Sc3PdAg2 (space group #123), (101) slab, t_film = 9.5 Å | PBEsol | N(E) within ~0.2 eV of E_F 0.960 states/eV per atom
CaLa4Au5, (110)-oriented slab, slab thickness ca. 10 Å, Miller indices {110} referred to the underlying cubic lattice | vdW-DF3-opt2 | N(E) within ~0.2 eV of E_F 0.854 states/eV per atom
Rh2AgZn3 (space group #65) | r2SCAN | N(E) within ~0.2 eV of E_F 0.149 states/eV per atom
PtCuAl4 (space group #12), (100) slab, t_film = 6.7 Å | r2SCAN+D3(BJ)-ATM | N(E) within ~0.2 eV of E_F 0.566 states/eV per atom